Simulation summary

amorphous SiO2 surface bearing 4.1 OH groups per nm², reaction Ru(tmm)(CO)3 → Ru(tmm)(CO)2* + CO (Ru(tmm)(CO)3 = tricarbonyl(trimethylenemethane)ruthenium) at a full inhibitor layer of 2,2,6,6-tetramethyl-3,5-heptanedione (enol) (bound by Hthd + OH* → C11H19O2* + H2O; 1.4 per nm²), surface cell area 1.45 nm²
functional: HSE06-D3(BJ)//r²SCAN+rVV10
remark: not checked against measurements; an unconfirmed saddle; one patch of a glass that a learned potential made; the reference layer relaxed to a lower form; the slab has a lower form
TS energy relative to separated reactants: 1.75 eV
activation barrier relative to the adsorbed state: 2.31 eV
inhibitor-induced shift in transition-state energy (inhibited minus uninhibited surface, each at its best site): 0.81 eV